{"compound": "Hg₂As₃Br (010) surface", "space_group": "C2/c", "system": "9.3 Å thick film", "method": "MACE-MPA-0 (machine-learned potential)", "γ_surf [J/m2]": 0.43}
{"compound": "Sn₂CuAu (112̄0) surface", "space_group": "R3̄", "system": "7.3 Å thick film", "method": "HSE06", "remark": "doubtful: it includes the strain energy of another functional's geometry", "γ_surf [J/m2]": 0.74}
{"compound": "Sn₂Rh₂Sr (101) surface", "space_group": "I4/mmm", "system": "12.3 Å thick film", "method": "LDA", "remark": "doubtful: it includes the strain energy of another functional's geometry", "γ_surf [J/m2]": 1.47}
{"compound": "Pt4NiAg", "space_group": "P4/mmm", "system": "(110) surface, 3.9 Å film", "method": "r2SCAN", "remark": "doubtful: it includes the strain energy of another functional's geometry", "γ_surf [J/m2]": 2.03}
{"compound": "V₂ZrB₂ (100) surface", "space_group": "I4/mmm", "system": "5.1 Å thick film", "method": "PBEsol", "γ_surf [J/m2]": 3.40}
{"compound": "SrTiO3", "space_group": "P21/m", "system": "(010) surface, 7.7 Å film", "method": "r2SCAN", "γ_surf [J/m2]": 0.83}
{"compound": "Fe₂BaSi₂ (100) surface", "space_group": "I4/mmm", "system": "8.1 Å thick film", "method": "PBEsol", "γ_surf [J/m2]": 1.25}
{"compound": "LaPtPdIn", "space_group": "P-6m2", "system": "(11-20) surface, 11.5 Å film", "method": "optB88-vdW", "remark": "doubtful: it includes the strain energy of another functional's geometry", "γ_surf [J/m2]": 1.18}
{"compound": "Al₂ScSi (100) surface", "space_group": "I4̄m2", "system": "7.7 Å thick film", "method": "PBEsol", "γ_surf [J/m2]": 1.43}
{"compound": "PbCO₂Cl (110) surface", "space_group": "C2/m", "system": "8.3 Å thick film", "method": "HSE06", "γ_surf [J/m2]": 0.11}
{"compound": "In₆Ag₃Ba₂ (101̄0) surface", "space_group": "P6̄2m", "system": "7.4 Å thick film", "method": "HSE06", "remark": "doubtful: it includes the strain energy of another functional's geometry", "γ_surf [J/m2]": 0.62}
{"compound": "RuCr₃ (110) surface", "space_group": "P4/mmm", "system": "4.0 Å thick film", "method": "PBEsol", "remark": "doubtful", "γ_surf [J/m2]": 3.08}
{"compound": "Ga₂AuPdCa (100) surface", "space_group": "P4/nmm", "system": "4.2 Å thick film", "method": "HISS", "remark": "doubtful: it includes the strain energy of another functional's geometry", "γ_surf [J/m2]": 0.94}
{"compound": "ZnAgAu₂ (110) surface", "space_group": "P4/mmm", "system": "6.3 Å thick film", "method": "HSE12s", "remark": "doubtful: it includes the strain energy of another functional's geometry", "γ_surf [J/m2]": 0.86}
{"compound": "CaYPt4In2", "space_group": "P-6m2", "system": "(11-20) surface, 11.3 Å film", "method": "HSE06", "remark": "doubtful: it includes the strain energy of another functional's geometry", "γ_surf [J/m2]": 1.14}
{"compound": "W₃NbTa₂ (010) surface", "space_group": "Cmmm", "system": "13.6 Å thick film", "method": "r2SCAN", "γ_surf [J/m2]": 2.98}